DFT results

| formula | symmetry | system | method | remark | result |
|---|---|---|---|---|---|
| rhombohedral ordered Ta₀.₄Nb₀.₆C | R-3m | at the lattice parameters of Ta₂Nb₃N₅ | r²SCAN+D3(BJ)-ATM | - | density of states within about 0.2 eV of the Fermi energy 0.323 states/eV per atom |
| hexagonal ThRh₂ | P6₃/mmc | at 1.5 GPa | DFT-PBEsol | - | density of states within about 0.2 eV of the Fermi energy 0.259 states/eV per atom |
| tetragonal FeCo₂Pd | P4mm | under biaxial strain of +2.4% in the (110) plane | DFT-PBE | - | density of states within about 0.2 eV of the Fermi energy 0.863 states/eV per atom; avg. Fermi velocity v_F 3.390 10⁵ m/s; spin polarisation in the vicinity of the Fermi level -61.85 %; largest single-site spin moment (m_max) 2.815 μ_B; strain energy per atom 7.904 meV per atom; average in-plane stress (tensile positive) 4.258 GPa |
| orthorhombic CuInAsCl | I2₁2₁2₁ | +3.6% biaxial (001) strain at constant perpendicular cell length | DFT-PBEsol | doubtful | density of states within about 0.2 eV of the Fermi energy 0.020 states/eV per atom |
| trigonal GaAlCO | P3m1 | uniaxial strain ε = +1.2% along [0001] | PBE+D3(BJ) | - | density of states within about 0.2 eV of the Fermi energy 0.084 states/eV per atom |
| rhombohedral AuAlPCl | R3m | - | vdW-DF-cx | - | density of states within about 0.2 eV of the Fermi energy 0.248 states/eV per atom; avg. Fermi velocity v_F 4.684 10⁵ m/s |
| β-dimolybdenum nitride | - | under biaxial strain of +1.2% in the (001) plane | DFT (LDA) | - | density of states within about 0.2 eV of the Fermi energy 0.677 states/eV per atom |
| orthorhombic Co₄HfNbSi₄ | Cmmm | under biaxial strain of +2.4% in the (010) plane | DFT-PBE | - | density of states within about 0.2 eV of the Fermi energy 0.627 states/eV per atom; strain energy per atom 15.41 meV per atom; average in-plane stress (tensile positive) 7.409 GPa |
| Hf3ZrN4 | C2/m | - | WC | - | density of states within about 0.2 eV of the Fermi energy 0.311 states/eV per atom |
| D022 NbAl3 | I4/mmm | +0.75% biaxial strain in the (001) plane | DFT-PBE | - | density of states within about 0.2 eV of the Fermi energy 0.134 states/eV per atom |
| monoclinic HfSnS₄ | C2/m | - | DFT (LDA) | - | density of states within about 0.2 eV of the Fermi energy 0.118 states/eV per atom |
| rhombohedral Ta₃W₂C₅ | R-3m | at 2 GPa | DFT-r2SCAN | doubtful | density of states within about 0.2 eV of the Fermi energy 0.312 states/eV per atom |
| NbP | P63/mmc | started as NiAs type | DFT-PBEsol | - | density of states within about 0.2 eV of the Fermi energy 0.418 states/eV per atom; G_Hill 115.8 GPa; Hill-averaged Young's modulus 291.0 GPa; structural energy difference relative to the I41md form 56.48 meV per atom; Poisson's ratio (Voigt–Reuss–Hill average) 0.257; longitudinal wave velocity of the polycrystalline aggregate 7.303 km/s |
| trigonal CuGaSSe | P3m1 | under biaxial strain of -1% in the (11-20) plane | PBE+D3 | - | density of states within about 0.2 eV of the Fermi energy 0.258 states/eV per atom; avg. Fermi velocity v_F 2.434 10⁵ m/s |
| hexagonal TiNbN₂ | P-6m2 | at the lattice parameters of HfNbN₂ | DFT (LDA) | - | density of states within about 0.2 eV of the Fermi energy 0.530 states/eV per atom; avg. Fermi velocity v_F 3.187 10⁵ m/s |
| tetragonal Fe₃Co₂Mn | P4/mmm | at the lattice parameters of Fe₃Co₂Pt | DFT-PBE | - | density of states within about 0.2 eV of the Fermi energy 0.699 states/eV per atom; largest single-site spin moment (m_max) 3.090 μ_B |